Computed values

PBEsol+D3(BJ) run on indium monosulfide (InS), Ge_{In} defect in a sheet, 1 of 18 replaced (remark: doubtful: it includes the strain energy of another functional's geometry) finished: energy of substitution = 1.46 eV
DFT (PBEsol) run on tetragonal NiCu2Al (space group #123), Ge_{Al} defect, 1 of 8 replaced finished: energy of substitution = 0.75 eV
hybrid DFT (HSE06) run on tetragonal calcium sulphate (CaSO4) (space group #88), In_{Ca} defect, 1 of 8 replaced (remark: doubtful: it includes the strain energy of another functional's geometry) finished: energy of substitution = 6.27 eV
BLYP run on hexagonal BaTiBi3 (space group #194), Ca_{Ba} defect, 1 of 6 replaced (remark: doubtful: it includes the strain energy of another functional's geometry) finished: energy of substitution = 1.20 eV
MACE-MPA-0 (machine-learned potential) run on cubic lithium hexahydridoplatinate(IV) (Li2PtH6) (space group #225), In_{Pt} defect, 1 of 8 replaced finished: energy of substitution = 4.90 eV
PET-MAD-S 1.6 (machine-learned potential) run on Mg2IrZn2 (space group C2/c), In substituting for Zn, 1 in 12 finished: energy of substitution = 0.29 eV
r2SCAN+rVV10 run on tetragonal Mg5RhAg (space group #123), Ni_{Rh} defect, 1 of 4 replaced finished: energy of substitution = 1.17 eV
r2SCAN+SOC run on monoclinic Ba11Sr3 (space group #12), La_{Sr} defect (12-fold site), 1 of 6 replaced (remark: doubtful: it includes the strain energy of another functional's geometry) finished: energy of substitution = 0.56 eV
rev-vdW-DF2 run on tetragonal Nb2Te (space group #129), I_{Te} defect, 1 of 8 replaced (remark: doubtful: it includes the strain energy of another functional's geometry) finished: energy of substitution = 0.47 eV
DFT (r2SCAN) run on wolframite-type ScNbO4 (space group P2/c), P substituting for O (next to 1 Nb and 2 Sc), 1 in 16 finished: energy of substitution = 7.83 eV
DFT (PBEsol) run on InGa5P3As3 (space group P3m1), Er substituting for In, 1 in 4 finished: energy of substitution = -0.98 eV
BEEF-vdW run on CdHg2S3 (space group C2), Bi substituting for Hg, 1 in 8 finished: energy of substitution = 0.53 eV
PET-MAD-S 1.6+D3(BJ) (machine-learned potential) run on monoclinic AgAs2 (space group #14), Au_{Ag} defect, 1 of 8 replaced finished: energy of substitution = -0.02 eV
DFT (r2SCAN) run on h-TiAl2, Mn_{Al} defect (site 1 of 3), 1 of 24 replaced finished: energy of substitution = 0.40 eV
TM run on triclinic IrPS3Se (space group #2), Bi_{Se} defect, 1 of 6 replaced (remark: doubtful: it includes the strain energy of another functional's geometry) finished: energy of substitution = 1.48 eV
DFT (r2SCAN) run on orthorhombic Ga5AlP6 (space group #25), Si_{P} defect (site 1 of 4), 1 of 12 replaced finished: energy of substitution = 2.46 eV